Calculated properties

formula	symmetry	system	functional	remark	result
pristine (110) facet of rutile-type TiO₂	-	C atom (in CHO2; bonded to H and 2 O) of reacted HCOOH (split into CHO2 (on Ti) and H (on O)), θ = 0.87 nm⁻²	r2SCAN+rVV10	other products may be lower	bond length C-H 1.10 Å; bond length C-O 1.26 Å; height above the adsorbate-free surface's top heavy atom 1.3 Å
reaction Rh(cod)(Cp)* → Rh(cod)* + (Cp)* on Rh(111) precovered with 7.6 CO per nm²	-	1.57 nm² cell, cod: 1,5-cyclooctadiene	harmonic transition-state theory on r2SCAN+rVV10//rev-vdW-DF2	the same calculation in rev-vdW-DF2 missed its lab check on clean surfaces' barriers; the path may rise further; any barrier to entering the layer is left out; only an estimate, as no saddle converged; the slab's lower magnetic state isn't used; may be too fast, as any rise to the separated fragments isn't counted	log10 of the reaction probability per collision from the gas (300 °C, if the layer doesn't block it) 0.0
Ir(acac)(CO)₂* → Ir(CO)₂* + acac* step on Ir(211) with 7.7 CO per 100 Å² preadsorbed	-	1.82 nm² cell, acac: acetylacetonate	harmonic transition-state theory on optB88-vdW//rev-vdW-DF2	the same calculation in rev-vdW-DF2 missed its lab check on clean surfaces' barriers; may be too fast, as any rise to the separated fragments isn't counted	log10 of the reaction probability per collision from the gas (300 °C, if the layer doesn't block it) 0.0
wurtzite ZnO with 8.33% Cd on the cation sublattice	-	(0001) film, εxx = εyy = 0%, single SQS cell (Zn₄₄Cd₄O₄₈)	r2SCAN+rVV10	not checked against measurements	electromechanical coupling kt² 9.3 %
monoclinic zirconium dioxide	#14	nearest-neighbor Ti_Zr–La_Zr pair, charge-state-specific ground-state geometry	DD-r2SCAN	not checked against measurements	relaxation volume (charge -1, Fermi level at the valence band top) 11.7 Å³; relaxation volume (charge -1, Fermi level at the conduction band bottom) 11.4 Å³; slope of the formation energy with tensile biaxial strain in the (001) plane (charge -1, Fermi level at the valence band top) -111 meV/%; slope of the formation energy with tensile strain under uniaxial stress along [100] (charge -1, Fermi level at the valence band top) -97 meV/%
SiO₂/Si₃N₄ interface	-	O atom (bonded to 3 Si at 1.76 to 1.83 Å; 4.3 Å from the defect's centre; 1.6 Å into the amorphous SiO2 from the interface) at an O vacancy (charge +2; 0.2 Å into the amorphous SiO2 from the interface) in a stack	r2SCAN ΔSCF on HSE06 geometries	atoms' shifts narrowly missed their lab check; one small model of the interface; the defect has rebonded away from its first site	core-level O 1s binding-energy shift (relative to the mean line inside the amorphous SiO2 without the defect) 2.39 eV
amorphous gallium zinc oxide with an atomic Ga:Zn ratio of 1:1	-	Zn atom (neighbours O at 1.92, 2.09 and 2.27 Å; nearest metal Zn at 2.65 Å; 3.43 Å from the defect) with the most spin in its sphere at an O vacancy holding one H (charge 0; as H on metal; the missing O was bonded to 2 Ga and 1 Zn; nearest metals Ga at 1.9 Å, Ga at 2.0 Å, Zn at 3.4 Å, Ga at 3.7 Å and Ga at 3.7 Å)	LAK on r2SCAN geometries	not checked against measurements; a learned potential made the glass; the isotropic part lacks core polarization; this form is never the stable one in HSE06	isotropic ⁶⁷Zn hyperfine coupling 736 MHz; principal ⁶⁷Zn hyperfine value (smallest in size) 724 MHz; principal ⁶⁷Zn hyperfine value (middle in size) 725 MHz; principal ⁶⁷Zn hyperfine value (largest in size) 759 MHz
ScAl	Pm-3m	randomly placed Sc atoms on Al sites, 6.1 per 100 lattice sites, or 12% of the Al sites, begun with parallel moments	DFT (PBEsol)	relaxed without spin	root-mean-square displacement of the atoms from their lattice sites 0.12 Å; largest principal strain against the perfect crystal at equal volume (in any cell, uncertain by up to 2 points) 0.7 %
amorphous indium zinc oxide with an atomic In:Zn ratio of 1:2	-	Zn atom (with a share of the trapped electrons; neighbours O at 2.00, 2.08 and 2.24 Å; nearest metal Zn at 2.44 Å; 1.53 Å from the defect) at an O vacancy (charge 0; the missing O was bonded to 3 Zn; nearest metals Zn at 1.5 Å, Zn at 1.7 Å, Zn at 1.7 Å, Zn at 2.9 Å and Zn at 3.2 Å)	r2SCAN meta-GGA	such values missed their lab check; a learned potential made the glass; the sign means little, as η is near 1	quadrupole coupling C_Q of ⁶⁷Zn -21.0 MHz; field-gradient asymmetry η 0.98
wurtzite aluminum nitride	-	nearest-neighbor Y_Al–B_Al pair, charge +1, spin 1/2, about Cs symmetry, nucleus: Y with 5 N at 2.15 to 2.96 Å, part of the defect, 2.96 Å from the atom with the most spin	r2SCAN on HSE06 geometries	-	net spin on the atom (in its Voronoi cell) 0.000 electrons
amorphous InGaZnO_x (In/Ga/Zn molar ratio 1/3/2)	-	O atom (neighbours Ga at 1.86 Å (which has 4 O), Zn at 1.94 Å (4 O), In at 2.14 Å (5 O)), quenched structure 5, no defects, broadening of 1 eV, energy axis shifted so the ZnO peak matches experiment	r2SCAN with a full core hole	not checked against measurements; a learned potential made the glass	peak cross-section of the O K-edge absorption (1st of 3 peaks) 0.96 Mb; peak cross-section of the O K-edge absorption (2nd of 3 peaks) 0.85 Mb; peak cross-section of the O K-edge absorption (3rd of 3 peaks) 0.39 Mb
pristine (0001) facet of α-phase Al₂O₃	-	surface Al atom (bonded to 3 O, and to C of the adsorbate; 0.3 Å above the adsorbate-free surface's top heavy atom) beside the adsorbed product of the step CCTBA → CO* + C11H10Co2O5* (CCTBA dissociates at its Co-C bond), θ = 0.73 nm⁻²	r2SCAN ΔSCF on r2SCAN+rVV10 geometries	its lab check passed, but had no case like this; its calibration, in a metal, may not carry over; the product may have lower forms	core-level Al 2p3/2 binding energy (from the vacuum level of the adsorbate-free surface, calibrated to one measured line) 78.67 eV